First-principles data

At the r2SCAN level, ScAuAg (110) (P4/mmm) (7.4 Å thick layer) shows a density of states within about 0.2 eV of the Fermi level of 0.666 states/eV per atom.

At the r2SCAN level, FeIr2 (11-20) (P-3m1) (4.0 Å thick layer) shows a density of states within about 0.2 eV of the Fermi level of 1.022 states/eV per atom, a spin polarisation near the Fermi level of -13.90 % and a largest spin moment on one atom of 3.254 μB.

According to LDA, RuCuAl3 (110) (I4mm) (4.4 Å thick layer) (remark: doubtful) has a density of states within about 0.2 eV of the Fermi level of 0.501 states/eV per atom.

At the OFR2 level, Pd2AgSn (Fm-3m) shows a density of states within about 0.2 eV of the Fermi level of 0.394 states/eV per atom and a mean Fermi velocity of 9.144 10⁵ m/s.

According to HSEsol, Ta7Cr6 (10-11) (R-3m) (4.2 Å thick layer) has a density of states within about 0.2 eV of the Fermi level of 0.846 states/eV per atom.

At the vdW-DF2 level, CaIrP (110) (I41md) (11.7 Å thick layer) shows a density of states within about 0.2 eV of the Fermi level of 0.357 states/eV per atom.

According to r2SCAN+rVV10, HfNiSi2 (100) (P4/nmm) (7.3 Å thick layer) has a density of states within about 0.2 eV of the Fermi level of 0.519 states/eV per atom.

At the r2SCAN+D3(BJ)-ATM level, ScZrIn (P63/mmc) (remark: doubtful: the cells may differ in a second way, such as a distortion that only some of them made, so their differences needn't come from the stated change) shows a density of states within about 0.2 eV of the Fermi level of 1.328 states/eV per atom.